Mg3TaO2N2 in R-3m | r²SCAN, for the best-conducting or the mean polarisation | photon energy at which transitions between bands give an ε2 of 1 for the best-conducting or the mean polarisation: 2.82 eV | energy of the lowest plasmon for the best-conducting or the mean polarisation: 2.01 eV
C17H50Br in P1 | r²SCAN, for the best-conducting or the mean polarisation | photon energy at which transitions between bands give an ε2 of 1 for the best-conducting or the mean polarisation: 0.43 eV
Sc2SbBr2 in P-3m1 | r²SCAN, for the best-conducting or the mean polarisation | photon energy at which transitions between bands give an ε2 of 1 for the best-conducting or the mean polarisation: 0.79 eV
BaLaPd2O4 in P4/mmm | r²SCAN, for the best-conducting or the mean polarisation | photon energy at which transitions between bands give an ε2 of 1 for the best-conducting or the mean polarisation: 1.46 eV | energy of the lowest plasmon for the best-conducting or the mean polarisation: 1.53 eV
Li4NbO4 in I4/m | r²SCAN, for the best-conducting or the mean polarisation | photon energy at which transitions between bands give an ε2 of 1 for the best-conducting or the mean polarisation: 8.40 eV | energy of the lowest plasmon for the best-conducting or the mean polarisation: 3.40 eV
Sn6ON7 in R3m | r²SCAN, for the best-conducting or the mean polarisation | photon energy at which transitions between bands give an ε2 of 1 for the best-conducting or the mean polarisation: 0.53 eV | energy of the lowest plasmon for the best-conducting or the mean polarisation: 1.26 eV
Ba6SrBi3F8 in P4/mmm | r²SCAN+rVV10, for the best-conducting or the mean polarisation | photon energy at which transitions between bands give an ε2 of 1 for the best-conducting or the mean polarisation: 3.52 eV | energy of the lowest plasmon for the best-conducting or the mean polarisation: 2.13 eV
LaHfN2 in R-3m | r²SCAN, for the best-conducting or the mean polarisation | photon energy at which transitions between bands give an ε2 of 1 for the best-conducting or the mean polarisation: 0.52 eV | energy of the lowest plasmon for the best-conducting or the mean polarisation: 2.10 eV
K2HfTe2Cl in P63/mmc | r²SCAN+rVV10, for the best-conducting or the mean polarisation | photon energy at which transitions between bands give an ε2 of 1 for the best-conducting or the mean polarisation: 0.42 eV | energy of the lowest plasmon for the best-conducting or the mean polarisation: 1.24 eV
3R-NbS2 in R3m | r²SCAN, for the best-conducting or the mean polarisation | photon energy at which transitions between bands give an ε2 of 1 for the best-conducting or the mean polarisation: 0.70 eV | energy of the lowest plasmon for the best-conducting or the mean polarisation: 1.04 eV
NaMo3Te3 in P63/m | r²SCAN, for the best-conducting or the mean polarisation | photon energy at which transitions between bands give an ε2 of 1 for the best-conducting or the mean polarisation: 1.28 eV | energy of the lowest plasmon for the best-conducting or the mean polarisation: 0.65 eV
CaZrTiN3 in P3m1 | r²SCAN+rVV10, for the best-conducting or the mean polarisation | photon energy at which transitions between bands give an ε2 of 1 for the best-conducting or the mean polarisation: 0.58 eV